Calculated properties

- smirnite (Bi₂O₅Te), (100)-oriented surface: the study of adsorption in HSE06 (starting from r2SCAN's structures) adsorption energy E_ads of OH calculated with the HSE06 hybrid functional 2.13 eV
- Zr2SiAs3 (P-4m2), (001) surface: the study of adsorption in HSE06 (starting from r2SCAN's structures) adsorption energy E_ads of OH calculated with the HSE06 hybrid functional 0.22 eV
- weberite-type La3TaO7 (Cmcm), (101) surface: the study of adsorption in HSE06 (starting from r2SCAN's structures) adsorption energy E_ads of OH calculated with the HSE06 hybrid functional 0.97 eV
- LaYO₄ (Cm), (010)-oriented surface: the study of adsorption in HSE06 (starting from r2SCAN's structures) adsorption energy E_ads of OH calculated with the HSE06 hybrid functional 0.90 eV
- GaY₃O₆ (Cmc2₁), (010)-oriented surface: the study of adsorption in HSE06 (starting from r2SCAN's structures) adsorption energy E_ads of OH calculated with the HSE06 hybrid functional 0.33 eV
- TiAlN₂ (P4/mmm), (110)-oriented surface: the study of adsorption in HSE06 (starting from r2SCAN's structures) adsorption energy E_ads of OH calculated with the HSE06 hybrid functional -1.602 eV
- Ti₂NdLiO₆ (Pmc2₁), (010)-oriented surface: the study of adsorption in HSE06 (starting from r2SCAN's structures) adsorption energy E_ads of OH calculated with the HSE06 hybrid functional 1.31 eV
- BeGd₂CaO₅ (Pna2₁), (010)-oriented surface, slab: large: the study of adsorption in HSE06 (starting from r2SCAN's structures) adsorption energy E_ads of OH calculated with the HSE06 hybrid functional 0.03 eV
- AgBO₂ (Cc), (010)-oriented surface: the study of adsorption in HSE06 (starting from r2SCAN's structures) adsorption energy E_ads of OH calculated with the HSE06 hybrid functional 1.78 eV
- Au₄Pd₂Ca (I4/mmm), (110)-oriented surface: the study of adsorption in HSE06 (starting from r2SCAN's structures) adsorption energy E_ads of OH calculated with the HSE06 hybrid functional 0.22 eV, energy of oxygen adsorption with the Heyd–Scuseria–Ernzerhof (HSE06) functional 1.73 eV, HSE06 adsorption energy difference E_ads(O) − E_ads(OH) 1.51 eV
- Mo₃ZrMgO₁₂ (Pna2₁), (010)-oriented surface: the study of adsorption in HSE06 (starting from r2SCAN's structures) adsorption energy E_ads of OH calculated with the HSE06 hybrid functional 1.35 eV
- Sr2Fe2O5 (Fmmm), (012) surface, slab: large: the study of adsorption in HSE06 (starting from r2SCAN's structures) adsorption energy E_ads of OH calculated with the HSE06 hybrid functional 0.19 eV